DFT results

Crystal, Case, Theory, Result
wurtzite AlN, "Y_{Al}–Li_{Al}, q = -1, S = 1/2, approximate Cs symmetry", r2SCAN on HSE06 geometries, total spin population on the Al atoms 0.01 electrons; total spin population on the Li atoms 0.01 electrons; total spin population on the N atoms 0.96 electrons; total spin population on the Y atoms 0.02 electrons
α-Al₂O₃, "Zn_{Al}–C_{Al}, q = -1, S = 1/2, approximately C1 symmetry", HSE06, total spin population on the Al atoms 0.05 electrons; total spin population on the C atoms 0.67 electrons; total spin population on the O atoms 0.28 electrons; total spin population on the Zn atoms 0.00 electrons